With DFT-PBEsol, we obtain for ScBN₂ (No. 166) a density of states within about 0.2 eV of the Fermi level of 0.020 states/eV per atom.
With rSCAN, we obtain for NbWMo (No. 156) (at 6 GPa) a density of states within about 0.2 eV of the Fermi level of 0.462 states/eV per atom and a mean Fermi velocity of 8.235 10⁵ m/s.
With DFT (LDA), we obtain for LiO (No. 131) a density of states within about 0.2 eV of the Fermi level of 0.422 states/eV per atom.
Calculations on SrPd2Sb2 (P4/nmm) with LAK yield a density of states within about 0.2 eV of the Fermi level of 0.433 states/eV per atom.
With PBE+SOC, we obtain for Ag₃Al (No. 225) a density of states within about 0.2 eV of the Fermi level of 0.254 states/eV per atom and a mean Fermi velocity of 13.58 10⁵ m/s.
With PBE+D3(BJ), we obtain for WReS3Se (P3m1) a density of states within about 0.2 eV of the Fermi level of 0.478 states/eV per atom, a spin polarisation near the Fermi level of 16.29 %, a shear modulus (Hill average) of 30.49 GPa, a Young's modulus (Hill average) of 76.32 GPa, an elastic constant C11 of 127.0 GPa and an elastic constant C12 of 57.22 GPa.
Calculations on AuCrTe2 (P-3m1) with DFT-PBE yield a density of states within about 0.2 eV of the Fermi level of 0.354 states/eV per atom, a mean Fermi velocity of 5.222 10⁵ m/s, a spin polarisation near the Fermi level of 29.65 % and a largest spin moment on one atom of 3.220 μB.
Calculations on Co₂PtNiSi₄ (No. 6) with DFT-PBEsol yield a density of states within about 0.2 eV of the Fermi level of 0.259 states/eV per atom.
With WC, we obtain for Sn₂CGe (No. 160) a density of states within about 0.2 eV of the Fermi level of 0.180 states/eV per atom and a mean Fermi velocity of 4.464 10⁵ m/s.
With rVV10, we obtain for LuSnPBr (No. 160) a density of states within about 0.2 eV of the Fermi level of 0.605 states/eV per atom and a mean Fermi velocity of 2.392 10⁵ m/s.
With DFT-PBEsol, we obtain for hcp Y (P63/mmc) a density of states within about 0.2 eV of the Fermi level of 1.945 states/eV per atom and a mean Fermi velocity of 2.592 10⁵ m/s.
With optB86b-vdW, we obtain for IrPt₃Si₄ (No. 6) a density of states within about 0.2 eV of the Fermi level of 0.241 states/eV per atom.
With DFT-PBEsol, we obtain for hcp Ag a density of states within about 0.2 eV of the Fermi level of 0.297 states/eV per atom, a Drude plasma energy (mean over directions) of 8.980 eV, a Drude plasma energy (in the basal plane) of 8.970 eV, a Drude plasma energy (along c) of 9.000 eV, a resistivity times mean free path, ρλ (mean over directions) of 8.590 10⁻¹⁶ Ω m² and a resistivity times mean free path, ρλ (in the basal plane) of 8.431 10⁻¹⁶ Ω m². Experiment gives Ag (Fm-3m) a plasma energy of 9 eV (approximate, Drude plasma energy), a plasma energy of 9.2 eV (Drude plasma energy) and a plasma energy of 9.2 eV (Drude fit with constant interband permittivity).
Calculations on TiPd2Mg (P4/mmm) with DFT-PBE (remark: doubtful: the average over energy may be far from the value at the Fermi level itself, and can even change the other way) yield a density of states within about 0.2 eV of the Fermi level of 0.984 states/eV per atom.
Calculations on GeSb₂S₄ (No. 166) (+0.5% (0001) biaxial strain) with r²SCAN+rVV10 yield a density of states within about 0.2 eV of the Fermi level of 0.359 states/eV per atom, an energy relative to the unstrained cell of 0.558 meV/atom and a mean in-plane stress, positive in tension of 0.742 GPa.
With DFT (LDA), we obtain for 1T-PtSe2 (P-3m1) (+1.5% biaxial strain in the (0001) plane) a density of states within about 0.2 eV of the Fermi level of 0.258 states/eV per atom.